Calculated properties

Formula, Case, Method, Remark, Gallium-71 quadrupolar coupling C_Q [MHz]
amorphous 1:3:2 indium-gallium-zinc oxide, "Ga atom (bonded to 4 O; 3.85 Å from the defect) at an O vacancy (charge 0; the missing O was bonded to 1 In and 2 Ga; nearest metals Ga at 1.5 Å, Ga at 1.6 Å, In at 2.7 Å, Zn at 3.3 Å and In at 3.5 Å)", HSE06 on r²SCAN geometries, such values missed their lab check; a learned potential made the glass, -17.0